Simulation summary

## wurtzite AlN [P63mc], Mg on Al's site next to Zr on Al's site, charge +1, spin 1/2, about Cs symmetry, nucleus: Zr with 5 N at 2.03 to 2.91 Å, part of the defect, 5.03 Å from the atom with the most spin
r2SCAN on HSE06 geometries results
remark: rough, as it's sensitive to the k-mesh; the isotropic part lacks core polarization; in a test radical the isotropic part was over 25% off the all-electron value
anisotropic component (A∥ − A_iso)/2 of the ⁹¹Zr hyperfine tensor: -0.92 MHz

## HZO [Pc], defect pair of an oxygen-site vacancy and substitutional tungsten on the hafnium site (V_O–W_Hf), polar orthorhombic phase, Hf and Zr in alternate (001) planes, charge 0, spin 1, on the O site with 2 Hf and 2 Zr at a mean 2.19 Å, about C1 symmetry, nucleus: Zr with 6 O at 2.07 to 2.21 Å, 3.33 Å from the atom with the most spin
r2SCAN on HSE06 geometries results
remark: hardly checked against measurements for such a metal; the isotropic part lacks core polarization; in a test radical the isotropic part was over 25% off the all-electron value
anisotropic component (A∥ − A_iso)/2 of the ⁹¹Zr hyperfine tensor: 1.09 MHz

## monoclinic ZrO2 [P21/c], Si on Zr's site next to Si on Zr's site, charge -1, spin 1/2, about C1 symmetry, nucleus: Zr with 7 O at 2.02 to 2.29 Å, 3.26 Å from the atom with the most spin
HSE06 results
remark: hardly checked against measurements for such a metal; this charge is never the stable one; the orbital term is left out, and may be large; the isotropic part lacks core polarization
anisotropic component (A∥ − A_iso)/2 of the ⁹¹Zr hyperfine tensor: -3.42 MHz

## zinc-blende gallium arsenide, substitutional zirconium on the gallium site (Zr_Ga), charge 0, spin 1/2, about D2 symmetry, nucleus: Zr with 4 As at 2.61 Å, part of the defect and with the most spin
PBEsol on HSE06 geometries results
remark: hardly checked against measurements for such a metal; the orbital term is left out, and may be large; the isotropic part lacks core polarization
anisotropic component (A∥ − A_iso)/2 of the ⁹¹Zr hyperfine tensor: 14.2 MHz